Simulation summary

Within DFT-r2SCAN, Hf3TiN (C2/m) is found to have a net spin moment of 0.00 μ_B/atom.
Within DFT-r2SCAN, ScAl$_3$O$_6$ (scandium aluminum oxide) (P-3m1, trigonal) is found to have a ρ of 3.79 g/cc, a ΔE vs. competing phases of 313 meV per atom and a cohesion energy of 6.32 eV atom⁻¹.
In experiments on SrC2 (tetragonal, I4/mmm), the density is 3.2 g/cm³. Within DFT-PBEsol, strontium dicarbide (SrC$_2$) (C2/m, monoclinic) is found to have a ρ of 3.72 g/cc and a ΔE vs. competing phases of 130 meV per atom.
Within r2SCAN+rVV10, the (11-20) face of intermetallic Cr$_2$Al (P-3m1, trigonal) is found to have an E$_{surf}$ of 2.44 J m-2.
The (001) surface of CoSe2 (Pbca) was studied in DFT-r2SCAN, where its E$_{surf}$ equals 0.41 J m-2.
Within DFT-r2SCAN, intermetallic Rh$_2$PtSn (Pmmn, orthorhombic) is found to have a net spin moment of 0.00 μ_B/atom.
Y$_5$B$_2$ (yttrium boride) (Cmmm, orthorhombic) was studied in DFT-r2SCAN (remark: the magnetic order is undecided), where its maximum on-site magnetic moment equals 0.06 μ_B, its spontaneous magnetization equals 0.04 T and its magnitude of the spin polarization at the Fermi level equals 4 %.
intermetallic BaPtCd (F-43m, cubic) was studied in r2SCAN+rVV10, where its net spin moment equals 0.00 μ_B/atom.
Within r2SCAN+U, Co$_4$Fe$_8$V$_3$O$_{18}$(PO$_4$)$_3$ (C2, monoclinic) is found to have a maximum altermagnetic splitting ΔE$_{max}$ of 0.41 eV, an average altermagnetic spin splitting of 0.159 eV and an altermagnetic (AM) stabilisation energy ΔE = min(E$_{non}$-AM) − min(E$_{AM}$) of 8.3 meV per magnetic atom.
ZnAl$_2$SiO$_6$ (P2/c, monoclinic) was studied in DFT-r2SCAN, where its ΔH$_f$ equals -2.87 eV atom⁻¹.
MoSe$_4$ (molybdenum selenide) (P-1, triclinic) was studied in r2SCAN+rVV10, where its net spin moment equals 0.00 μ_B/atom.
Within DFT-HSE06, calcite-type aluminium orthoborate (R-3c, rhombohedral) is found to have a theoretical smallest direct band-gap energy E$_g$,dir of 8.09 eV and a ρ of 3.61 g/cc.
Within DFT-r2SCAN, SrAuSF (Cmme, orthorhombic) is found to have a volume of 19.7 Å³/atom.
NbWMn2 (Fm-3m) was studied in DFT-r2SCAN, where its theoretical VBM–CBM gap equals 0.00 eV.
WFe$_3$Ge$_4$ (tungsten iron germanide) (R3, rhombohedral) was studied in r2SCAN+rVV10, where its ΔH$_f$ equals 0.10 eV atom⁻¹.
Within DFT-r2SCAN, intermetallic FeCo$_3$Ni$_2$ (P-62m, hexagonal) is found to have a ΔH$_f$ of -0.01 eV atom⁻¹.
V7CrGa4N4 (P63mc) was studied in DFT-PBEsol, where its net spin moment equals 0.08 μ_B/atom.
Sc$_8$Ti$_{10}$N$_{21}$ (scandium titanium nitride) (C2/m, monoclinic) was studied in DFT-r2SCAN, where its elastic shear modulus equals 148 GPa and its Young's modulus E equals 358 GPa.
Ag$_2$Be$_2$SnS$_5$ (silver beryllium tin sulfide) (P-3m1, trigonal) was studied in r2SCAN+rVV10, where its volume equals 18.6 Å³/atom.
Within r2SCAN+rVV10, Pb$_2$TiO$_6$ (lead titanium oxide) (P321, trigonal) is found to have a ΔH$_f$ of -1.79 eV atom⁻¹.
Within DFT-r2SCAN, intermetallic Nb$_3$Ag$_5$ (C2/m, monoclinic) is found to have a ΔE vs. competing phases of 22 meV per atom and a density of states at the Fermi energy of 0.68 per eV per atom.
Within DFT-r2SCAN, ordered Ba$_{0.6}$Ca$_{0.4}$O (P3, trigonal) is found to have a theoretical VBM–CBM gap of 1.87 eV.
The (106) face of MoFe$_3$Al$_6$Si$_2$ (molybdenum iron aluminum silicide) (P4/mmm, tetragonal) was studied in DFT-r2SCAN, where its work function equals 4.60 eV.
LiCo4Si8 (Pm-3m) was studied in DFT-r2SCAN, where its ρ equals 5.01 g/cc, its cohesion energy equals 4.82 eV atom⁻¹ and its density of states at the Fermi energy equals 0.244 per eV per atom.
Within DFT-HSE06, MgIn2Te4 (I-4) is found to have a theoretical smallest direct band-gap energy E$_g$,dir of 2.03 eV.
Within DFT-r2SCAN, CaNF (C2/m) is found to have a ΔE vs. competing phases of 32 meV per atom.
V$_2$Se$_9$ (vanadium selenide) (C2/c, monoclinic) was studied in DFT-HSE06, where its theoretical VBM–CBM gap equals 1.63 eV.
PtAgC (platinum silver carbide) (P3m1, trigonal) was studied in DFT-r2SCAN, where its ρ equals 11.43 g/cc, its ΔE vs. competing phases equals 773 meV per atom, its cohesion energy equals 4.67 eV atom⁻¹ and its density of states at the Fermi energy equals 0.37 per eV per atom.
Rh3B2 (C2/m) (no spin) was studied in DFT-r2SCAN, where its ΔH$_f$ equals -0.27 eV atom⁻¹.
CdAl$_3$Sb$_5$ (cadmium aluminum antimonide) (P2$_1$, monoclinic) was studied in r2SCAN+rVV10, where its theoretical VBM–CBM gap equals 1.08 eV.
ZnPtS2 (P2/m) was studied in r2SCAN+rVV10, where its ΔH$_f$ equals -0.69 eV atom⁻¹.
BiSi2O4 (P1) was studied in r2SCAN+rVV10, where its ΔH$_f$ equals -2.56 eV atom⁻¹.